Calculated properties

1. ZnNiP [F-43m]: r2SCAN meta-GGA DOS within ~0.2 eV of E_F 0.513 states/eV per atom, average electron speed at the Fermi level 5.800 10⁵ m/s, unscreened plasma energy averaged over polarisation directions 5.923 eV, bulk resistivity × MFP, directional mean 8.505 10⁻¹⁶ Ω m²
2. Al3 Mo2 Ni1 [R3̄m]: HSE06 hybrid DFT DOS within ~0.2 eV of E_F 0.317 states/eV per atom, shear modulus (VRH average) 135.1 GPa, Young's modulus (Voigt–Reuss–Hill average) 328.3 GPa, C11 358.1 GPa, C12 91.32 GPa, C13 99.03 GPa
3. Al2 Ti1 [Pmmn]: HISS DOS within ~0.2 eV of E_F 0.403 states/eV per atom
4. Ti2NbGeSi5 [C2]: r2SCAN meta-GGA DOS within ~0.2 eV of E_F 0.289 states/eV per atom
5. Co2 Yb1 [Fd3̄m], +3% (001) biaxial strain: GGA-PBEsol (remark: doubtful) DOS within ~0.2 eV of E_F 1.871 states/eV per atom, spin polarization near E_F -79.04 %, maximum spin magnetic moment on a single atom 1.389 Bohr magnetons, energy difference ΔE with respect to the unstrained lattice 10.39 meV atom⁻¹, ⟨σ_∥⟩ (tension positive) 3.948 GPa
6. Mg1 Ni4 Ti1 [F4̄3m], lattice fixed to that of MgHfNi₄: HSE06 hybrid DFT DOS within ~0.2 eV of E_F 0.533 states/eV per atom
7. N2 Nb3 [R3̄c]: r2SCAN meta-GGA DOS within ~0.2 eV of E_F 0.489 states/eV per atom
8. Au1 Mo1 Nb1 Ta1 [F4̄3m]: WC DOS within ~0.2 eV of E_F 0.840 states/eV per atom, average electron speed at the Fermi level 3.745 10⁵ m/s
9. Ge9 Sn1 [Cm]: GGA-PBEsol DOS within ~0.2 eV of E_F 0.031 states/eV per atom, shear modulus (VRH average) 42.91 GPa, Young's modulus (Voigt–Reuss–Hill average) 105.1 GPa, VRH Poisson's ratio 0.225, Vickers hardness predicted by an empirical model 6.479 GPa, longitudinal sound velocity v_l (polycrystalline) 4.748 km s⁻¹
10. In1 P1 [P6̄m2]: TPSS DOS within ~0.2 eV of E_F 0.493 states/eV per atom, average electron speed at the Fermi level 8.350 10⁵ m/s, total energy per atom referenced to the zinc-blende (B3) structure 351.0 meV atom⁻¹
11. Ag4 Ca1 Pd1 [F4̄3m]: SCAN DOS within ~0.2 eV of E_F 0.258 states/eV per atom
12. Au2 Ca1 Mg2 [I4/mmm]: HSE06 hybrid DFT DOS within ~0.2 eV of E_F 0.363 states/eV per atom
13. MoPt2-type VPt₂: r2SCAN meta-GGA DOS within ~0.2 eV of E_F 0.648 states/eV per atom, average electron speed at the Fermi level 4.922 10⁵ m/s
14. Fe3 Ga1 N1 [Pm3̄m]: SCAN DOS within ~0.2 eV of E_F 0.666 states/eV per atom
15. Ag1 Ca1 Mg1 Y1 [F4̄3m]: DFT-LDA DOS within ~0.2 eV of E_F 0.771 states/eV per atom, average electron speed at the Fermi level 3.996 10⁵ m/s
16. Ba2 O6 Ta1 Zr1 [Fm3̄m]: DFT-LDA DOS within ~0.2 eV of E_F 0.184 states/eV per atom